Calculated properties

crystal	system	theory	remark	0 K thermochemical threshold energy [eV]
the gas-phase dissociative ionization e⁻ + CHF2CF2CH2F → CHF2CFCH2F + F⁺ + 2 e⁻	parent molecule: 1,1,2,2,3-pentafluoropropane	r2SCAN-D4//ωB97X-D3(BJ)	-	22.38
electron-attachment-induced N₂ loss from gas-phase Ru(CO)₂(N₂) giving Ru(CO)₂⁻	-	r2SCAN-D4//ωB97X-D3(BJ)	not checked against measurements	-0.50
the gas-phase dissociative ionization e⁻ + CH2FCH=CH2 → allyl + F⁺ + 2 e⁻	parent molecule: 3-fluoropropene, allyl: allyl radical	CCSD(T)//ωB97X-D3(BJ)	-	21.47
reaction AsO₂Cl(g) + e⁻ → AsOCl⁺(g) + O⁻(g) + e⁻	-	PBE0-D3(BJ)//ωB97X-D3(BJ)	not checked against measurements	11.97
free-electron attachment to vapor-phase CF₂=CH with dissociation into CF₂C and H⁻	parent molecule: 2,2-difluorovinyl radical	PBE0-D3(BJ)//ωB97X-D3(BJ)	not checked against measurements	3.99
dissociative electron capture by gaseous NH₂F to give NHF + H⁻	-	ωB97M-V//ωB97X-D3(BJ)	not checked against measurements	3.05
the gas-phase dissociative electron attachment e⁻ + SiCl2(NHMe2) → SiCl(NHMe2) + Cl⁻	-	ωB97M-V//ωB97X-D3(BJ)	not checked against measurements	0.99
the gas-phase dissociative electron attachment e⁻ + ZnEt(OSiH3) → Zn(OSiH3)⁻ + C2H5	-	ωB97M-V//ωB97X-D3(BJ)	not checked against measurements	0.90
the gas-phase dissociative ionization e⁻ + Se(CF3)2 → Se(CF3) + CF3⁺ + 2 e⁻	-	PBE0-D3(BJ)//ωB97X-D3(BJ)	not checked against measurements	11.67
gas-phase dissociative electron attachment e⁻ + Zr(NEtMe)3 → Zr(NEtMe)2⁻ + NEtMe	-	ωB97M-V//ωB97X-D3(BJ)	not checked against measurements	3.44
gas-phase dissociative electron attachment e⁻ + PMe2(NCO) → PMe2 + NCO⁻	-	r2SCAN-D4//ωB97X-D3(BJ)	not checked against measurements	0.35
dissociative electron capture by gaseous WF₃Cl₃ to give WF₂Cl₃ + F⁻	-	ωB97M-V//ωB97X-D3(BJ)	not checked against measurements	0.59
gas-phase dissociative electron attachment e⁻ + CoMe(CO)2 → Co(CO)2 + CH3⁻	-	r2SCAN-D4//ωB97X-D3(BJ)	not checked against measurements; the double hybrid and the other functionals disagree	1.91
dissociative electron attachment to gas-phase CH₂FCN yielding CHFCN⁻ + H	parent molecule: fluoroacetonitrile	PBE0-D3(BJ)//ωB97X-D3(BJ)	not checked against measurements	2.26
electron-attachment-induced CO loss from gas-phase Mo(CO)₆ giving Mo(CO)₅⁻	-	ωB97M-V//ωB97X-D3(BJ)	not checked against measurements	-0.20
gas-phase dissociative ionization e⁻ + Ru(dmbd)(CO)2 → Ru(dmbd)(CO) + CO⁺ + 2 e⁻	dmbd: 2,3-dimethylbutadiene	B2GP-PLYP-D3(BJ)//ωB97X-D3(BJ)	not checked against measurements	16.07